Calculated properties

| compound | space group | theory | distance to the convex hull [meV atom⁻¹] | E_coh per atom [eV atom⁻¹] | volumetric mass density [g/cm³] |
|---|---|---|---|---|---|
| BaBOF3 | P21/c | DFT (r2SCAN) | 0.0 | 5.85 | 4.72 |